Relaxed structures from a DFT study of PF3 adsorbed on Al-terminated Ni2Al3(10-11)

They can include metastable forms and reference structures, such as a clean host or a free molecule. Learned potentials proposed many of the starting structures, and made any amorphous part.

A slab (Al60F3Ni30P), relaxed in rev-vdW-DF2 with the first 50 atoms held:
94
Lattice="11.7163 0 0 -5.5533 10.3166 0 0 0 25" pbc="T T F"
Al 5.361 1.13 6
Al 1.908 3.193 6
Al -1.546 5.256 6
Al 6.716 7.32 6
Al 3.262 9.383 6
Al 2.685 0.572 6.107
Al 8.154 1.882 6.054
Al -0.769 2.635 6.107
Al 4.7 3.946 6.054
Al 7.493 4.698 6.107
Al 1.246 6.009 6.054
Al 4.039 6.762 6.107
Al -2.208 8.072 6.054
Al 0.585 8.825 6.107
Al 6.055 10.136 6.054
Ni 9.837 0.777 7.418
Ni 6.383 2.841 7.418
Ni 2.929 4.904 7.418
Ni -0.524 6.967 7.418
Ni -3.978 9.031 7.418
Ni 7.162 0.221 7.528
Ni 3.708 2.284 7.528
Ni 0.254 4.348 7.528
Ni -3.2 6.411 7.528
Ni 5.063 8.474 7.528
Al 2.598 0.427 8.839
Al -0.856 2.49 8.839
Al 7.407 4.553 8.839
Al 3.953 6.617 8.839
Al 0.499 8.68 8.839
Al 5.391 1.179 8.892
Al 8.184 1.932 8.946
Al 1.937 3.243 8.892
Al 4.73 3.995 8.946
Al -1.517 5.306 8.892
Al 1.276 6.059 8.946
Al 6.746 7.369 8.892
Al -2.178 8.122 8.946
Al 3.292 9.433 8.892
Al 6.085 10.185 8.946
Ni 7.074 0.074 10.257
Ni 3.62 2.138 10.257
Ni 0.166 4.201 10.257
Ni -3.287 6.264 10.257
Ni 4.975 8.328 10.257
Ni 0.945 1.582 10.366
Ni 9.207 3.645 10.366
Ni 5.753 5.708 10.366
Ni 2.299 7.771 10.366
Ni -1.155 9.835 10.366
Al 8.114 1.802 11.636
Al 4.661 3.867 11.627
Al 1.197 5.927 11.636
Al -2.267 7.999 11.65
Al 2.614 0.436 11.705
Al -0.853 2.524 11.714
Al 1.977 3.288 11.715
Al 7.423 4.571 11.723
Al 0.513 8.691 11.709
Al 3.305 9.486 11.75
Al 5.99 10.035 11.693
Al 5.42 1.22 11.761
Al -1.499 5.352 11.77
Al 3.994 6.686 11.766
Al 6.777 7.415 11.78
Ni 0.853 1.451 13.117
Ni 9.905 0.853 13.177
Ni 2.974 4.972 13.169
Ni 5.618 5.527 13.207
Ni 2.208 7.557 13.215
Ni -1.231 9.649 13.196
Ni 6.453 2.894 13.27
Ni 9.09 3.463 13.261
Ni -0.507 7.057 13.281
Ni -3.971 9.155 13.291
Al 2.736 0.651 14.444
Al 8.032 1.547 14.404
Al 1.909 3.199 14.384
Al 4.533 3.651 14.384
Al 1.07 5.718 14.405
Al -2.405 7.856 14.442
Al 3.352 9.323 14.448
Al 5.375 1.094 14.464
Al 7.479 4.771 14.478
Al -1.584 5.252 14.473
Al 6.665 7.336 14.496
Al 0.677 8.872 14.457
Al -0.743 2.662 14.553
Al 3.947 6.59 14.707
Al 11.591 0.002 14.754
F -0.504 1.478 15.975
P 5.1 8.501 15.954
F 3.6 5.941 16.258
F 4.933 8.344 17.574

A slab (Al60F3Ni30P), relaxed in rev-vdW-DF2 with the first 50 atoms held:
94
Lattice="11.7163 0 0 -5.5533 10.3166 0 0 0 25" pbc="T T F"
Al 5.361 1.13 6
Al 1.908 3.193 6
Al -1.546 5.256 6
Al 6.716 7.32 6
Al 3.262 9.383 6
Al 2.685 0.572 6.107
Al 8.154 1.882 6.054
Al -0.769 2.635 6.107
Al 4.7 3.946 6.054
Al 7.493 4.698 6.107
Al 1.246 6.009 6.054
Al 4.039 6.762 6.107
Al -2.208 8.072 6.054
Al 0.585 8.825 6.107
Al 6.055 10.136 6.054
Ni 9.837 0.777 7.418
Ni 6.383 2.841 7.418
Ni 2.929 4.904 7.418
Ni -0.524 6.967 7.418
Ni -3.978 9.031 7.418
Ni 7.162 0.221 7.528
Ni 3.708 2.284 7.528
Ni 0.254 4.348 7.528
Ni -3.2 6.411 7.528
Ni 5.063 8.474 7.528
Al 2.598 0.427 8.839
Al -0.856 2.49 8.839
Al 7.407 4.553 8.839
Al 3.953 6.617 8.839
Al 0.499 8.68 8.839
Al 5.391 1.179 8.892
Al 8.184 1.932 8.946
Al 1.937 3.243 8.892
Al 4.73 3.995 8.946
Al -1.517 5.306 8.892
Al 1.276 6.059 8.946
Al 6.746 7.369 8.892
Al -2.178 8.122 8.946
Al 3.292 9.433 8.892
Al 6.085 10.185 8.946
Ni 7.074 0.074 10.257
Ni 3.62 2.138 10.257
Ni 0.166 4.201 10.257
Ni -3.287 6.264 10.257
Ni 4.975 8.328 10.257
Ni 0.945 1.582 10.366
Ni 9.207 3.645 10.366
Ni 5.753 5.708 10.366
Ni 2.299 7.771 10.366
Ni -1.155 9.835 10.366
Al 8.114 1.787 11.642
Al 4.644 3.867 11.627
Al 6.001 10.054 11.644
Al 2.603 0.441 11.7
Al 5.409 1.233 11.746
Al -0.846 2.501 11.718
Al 7.428 4.583 11.706
Al -1.482 5.343 11.744
Al 1.193 5.932 11.653
Al 3.956 6.628 11.696
Al -2.268 7.973 11.665
Al 0.517 8.705 11.728
Al 1.958 3.282 11.768
Al 6.763 7.415 11.77
Al 3.318 9.456 11.834
Ni 0.835 1.398 13.2
Ni 6.428 2.944 13.224
Ni 9.092 3.46 13.19
Ni 5.651 5.51 13.173
Ni -0.507 7.047 13.239
Ni 2.209 7.618 13.246
Ni -1.267 9.656 13.16
Ni 9.883 0.837 13.324
Ni 2.971 4.986 13.263
Ni -3.896 9.101 13.281
Al 2.749 0.667 14.433
Al 5.388 1.1 14.424
Al 7.969 1.621 14.396
Al 4.522 3.642 14.39
Al -1.584 5.26 14.418
Al 1.082 5.78 14.429
Al 4.125 6.834 14.411
Al 5.907 9.819 14.394
Al -0.749 2.693 14.469
Al 1.862 3.197 14.47
Al 7.517 4.736 14.476
Al 6.762 7.274 14.466
Al 0.575 8.847 14.512
Al -2.29 7.918 14.583
Al 3.246 9.375 14.708
F -1.811 8.192 16.417
F 3.03 9.269 16.415
P -0.008 8.333 16.81
F -0.226 9.774 17.516

A slab (Al60F3Ni30P), relaxed in rev-vdW-DF2 with the first 50 atoms held:
94
Lattice="11.7163 0 0 -5.5533 10.3166 0 0 0 25" pbc="T T F"
Al 5.361 1.13 6
Al 1.908 3.193 6
Al -1.546 5.256 6
Al 6.716 7.32 6
Al 3.262 9.383 6
Al 2.685 0.572 6.107
Al 8.154 1.882 6.054
Al -0.769 2.635 6.107
Al 4.7 3.946 6.054
Al 7.493 4.698 6.107
Al 1.246 6.009 6.054
Al 4.039 6.762 6.107
Al -2.208 8.072 6.054
Al 0.585 8.825 6.107
Al 6.055 10.136 6.054
Ni 9.837 0.777 7.418
Ni 6.383 2.841 7.418
Ni 2.929 4.904 7.418
Ni -0.524 6.967 7.418
Ni -3.978 9.031 7.418
Ni 7.162 0.221 7.528
Ni 3.708 2.284 7.528
Ni 0.254 4.348 7.528
Ni -3.2 6.411 7.528
Ni 5.063 8.474 7.528
Al 2.598 0.427 8.839
Al -0.856 2.49 8.839
Al 7.407 4.553 8.839
Al 3.953 6.617 8.839
Al 0.499 8.68 8.839
Al 5.391 1.179 8.892
Al 8.184 1.932 8.946
Al 1.937 3.243 8.892
Al 4.73 3.995 8.946
Al -1.517 5.306 8.892
Al 1.276 6.059 8.946
Al 6.746 7.369 8.892
Al -2.178 8.122 8.946
Al 3.292 9.433 8.892
Al 6.085 10.185 8.946
Ni 7.074 0.074 10.257
Ni 3.62 2.138 10.257
Ni 0.166 4.201 10.257
Ni -3.287 6.264 10.257
Ni 4.975 8.328 10.257
Ni 0.945 1.582 10.366
Ni 9.207 3.645 10.366
Ni 5.753 5.708 10.366
Ni 2.299 7.771 10.366
Ni -1.155 9.835 10.366
Al 8.095 1.82 11.639
Al 1.219 5.923 11.639
Al -2.245 7.983 11.644
Al 6.001 10.059 11.648
Al 2.619 0.46 11.712
Al 5.424 1.221 11.743
Al -0.852 2.516 11.707
Al 4.641 3.853 11.688
Al 7.423 4.593 11.742
Al 6.784 7.426 11.722
Al 0.522 8.694 11.711
Al 3.309 9.496 11.744
Al 1.954 3.285 11.759
Al -1.476 5.343 11.763
Al 3.984 6.665 11.761
Ni 0.833 1.395 13.213
Ni 6.414 2.92 13.242
Ni 2.989 4.965 13.248
Ni 5.633 5.53 13.234
Ni 2.207 7.563 13.246
Ni -3.922 9.126 13.234
Ni -1.26 9.639 13.2
Ni 9.893 0.879 13.255
Ni 9.072 3.468 13.252
Ni -0.472 7.053 13.263
Al 5.322 1.132 14.422
Al 7.957 1.567 14.388
Al -0.702 2.753 14.442
Al 1.056 5.676 14.389
Al 6.693 7.324 14.373
Al -2.381 7.813 14.428
Al 0.655 8.912 14.448
Al 3.306 9.344 14.419
Al 5.9 9.867 14.436
Al 2.72 0.612 14.474
Al 1.96 3.152 14.451
Al -1.618 5.276 14.455
Al 4.591 3.752 14.603
Al 7.449 4.689 14.588
Al 3.994 6.684 14.668
F 7.033 4.449 16.437
F 3.917 6.468 16.362
P 5.305 3.972 16.945
F 5.761 2.422 17.218

A slab (Al60F3Ni30P), relaxed in rev-vdW-DF2 with the first 50 atoms held:
94
Lattice="11.7163 0 0 -5.5533 10.3166 0 0 0 25" pbc="T T F"
Al 5.361 1.13 6
Al 1.908 3.193 6
Al -1.546 5.256 6
Al 6.716 7.32 6
Al 3.262 9.383 6
Al 2.685 0.572 6.107
Al 8.154 1.882 6.054
Al -0.769 2.635 6.107
Al 4.7 3.946 6.054
Al 7.493 4.698 6.107
Al 1.246 6.009 6.054
Al 4.039 6.762 6.107
Al -2.208 8.072 6.054
Al 0.585 8.825 6.107
Al 6.055 10.136 6.054
Ni 9.837 0.777 7.418
Ni 6.383 2.841 7.418
Ni 2.929 4.904 7.418
Ni -0.524 6.967 7.418
Ni -3.978 9.031 7.418
Ni 7.162 0.221 7.528
Ni 3.708 2.284 7.528
Ni 0.254 4.348 7.528
Ni -3.2 6.411 7.528
Ni 5.063 8.474 7.528
Al 2.598 0.427 8.839
Al -0.856 2.49 8.839
Al 7.407 4.553 8.839
Al 3.953 6.617 8.839
Al 0.499 8.68 8.839
Al 5.391 1.179 8.892
Al 8.184 1.932 8.946
Al 1.937 3.243 8.892
Al 4.73 3.995 8.946
Al -1.517 5.306 8.892
Al 1.276 6.059 8.946
Al 6.746 7.369 8.892
Al -2.178 8.122 8.946
Al 3.292 9.433 8.892
Al 6.085 10.185 8.946
Ni 7.074 0.074 10.257
Ni 3.62 2.138 10.257
Ni 0.166 4.201 10.257
Ni -3.287 6.264 10.257
Ni 4.975 8.328 10.257
Ni 0.945 1.582 10.366
Ni 9.207 3.645 10.366
Ni 5.753 5.708 10.366
Ni 2.299 7.771 10.366
Ni -1.155 9.835 10.366
Al 8.096 1.795 11.61
Al 4.651 3.853 11.61
Al 2.594 0.431 11.714
Al 5.407 1.206 11.747
Al -0.833 2.517 11.694
Al 7.431 4.593 11.705
Al 1.186 5.938 11.657
Al 3.966 6.649 11.693
Al -2.28 7.951 11.739
Al 0.504 8.678 11.714
Al 6.021 10.048 11.656
Al 1.972 3.284 11.752
Al -1.483 5.334 11.825
Al 6.754 7.412 11.825
Al 3.312 9.483 11.752
Ni 9.088 3.467 13.106
Ni 5.653 5.518 13.107
Ni 9.901 0.877 13.217
Ni 0.814 1.436 13.235
Ni 6.41 2.886 13.215
Ni 2.987 5.007 13.217
Ni 2.234 7.587 13.235
Ni -1.259 9.66 13.172
Ni -0.506 7.069 13.333
Ni -3.897 9.094 13.332
Al 5.347 1.105 14.445
Al 7.999 1.609 14.369
Al 1.879 3.232 14.434
Al 4.534 3.679 14.369
Al 1.084 5.771 14.431
Al 3.31 9.377 14.434
Al 5.922 9.879 14.43
Al 2.712 0.661 14.46
Al -0.828 2.666 14.473
Al 7.438 4.606 14.468
Al 4.095 6.724 14.473
Al 0.653 8.892 14.459
Al -1.65 5.26 14.592
Al 6.769 7.23 14.592
Al -2.23 8.035 14.839
F -1.117 3.763 15.879
F 5.197 6.99 15.879
P 8.333 6.104 16.047
F -1.789 8.782 16.322

A slab (Al60F3Ni30P), relaxed in rev-vdW-DF2 with the first 50 atoms held:
94
Lattice="11.7163 0 0 -5.5533 10.3166 0 0 0 25" pbc="T T F"
Al 5.361 1.13 6
Al 1.908 3.193 6
Al -1.546 5.256 6
Al 6.716 7.32 6
Al 3.262 9.383 6
Al 2.685 0.572 6.107
Al 8.154 1.882 6.054
Al -0.769 2.635 6.107
Al 4.7 3.946 6.054
Al 7.493 4.698 6.107
Al 1.246 6.009 6.054
Al 4.039 6.762 6.107
Al -2.208 8.072 6.054
Al 0.585 8.825 6.107
Al 6.055 10.136 6.054
Ni 9.837 0.777 7.418
Ni 6.383 2.841 7.418
Ni 2.929 4.904 7.418
Ni -0.524 6.967 7.418
Ni -3.978 9.031 7.418
Ni 7.162 0.221 7.528
Ni 3.708 2.284 7.528
Ni 0.254 4.348 7.528
Ni -3.2 6.411 7.528
Ni 5.063 8.474 7.528
Al 2.598 0.427 8.839
Al -0.856 2.49 8.839
Al 7.407 4.553 8.839
Al 3.953 6.617 8.839
Al 0.499 8.68 8.839
Al 5.391 1.179 8.892
Al 8.184 1.932 8.946
Al 1.937 3.243 8.892
Al 4.73 3.995 8.946
Al -1.517 5.306 8.892
Al 1.276 6.059 8.946
Al 6.746 7.369 8.892
Al -2.178 8.122 8.946
Al 3.292 9.433 8.892
Al 6.085 10.185 8.946
Ni 7.074 0.074 10.257
Ni 3.62 2.138 10.257
Ni 0.166 4.201 10.257
Ni -3.287 6.264 10.257
Ni 4.975 8.328 10.257
Ni 0.945 1.582 10.366
Ni 9.207 3.645 10.366
Ni 5.753 5.708 10.366
Ni 2.299 7.771 10.366
Ni -1.155 9.835 10.366
Al 8.092 1.808 11.638
Al 4.634 3.878 11.644
Al -2.236 7.982 11.644
Al 6.018 10.045 11.638
Al 2.624 0.433 11.703
Al -0.844 2.511 11.696
Al 1.967 3.283 11.748
Al 7.4 4.579 11.703
Al -1.496 5.351 11.749
Al 1.192 5.918 11.672
Al 3.329 9.494 11.731
Al 5.397 1.23 11.773
Al 3.979 6.653 11.754
Al 6.787 7.399 11.773
Al 0.518 8.721 11.754
Ni 0.858 1.393 13.163
Ni 9.082 3.479 13.163
Ni 2.2 7.605 13.168
Ni 9.904 0.889 13.257
Ni 6.419 2.935 13.255
Ni 2.946 4.979 13.274
Ni 5.602 5.522 13.256
Ni -0.466 7.018 13.274
Ni -3.912 9.106 13.254
Ni -1.247 9.614 13.254
Al 2.768 0.65 14.443
Al 8.025 1.686 14.414
Al -0.712 2.732 14.435
Al 1.897 3.146 14.427
Al 4.507 3.613 14.408
Al 7.522 4.808 14.443
Al -1.584 5.226 14.428
Al -2.408 7.745 14.409
Al 3.3 9.448 14.434
Al 5.942 9.929 14.414
Al 5.466 1.026 14.47
Al 6.575 7.363 14.469
Al 1.053 5.686 14.558
Al 3.938 6.744 14.621
Al 0.617 8.727 14.62
F 1.163 5.863 16.33
F 3.246 9.354 16.337
P 2.27 7.722 16.38
F 2.278 7.73 17.995
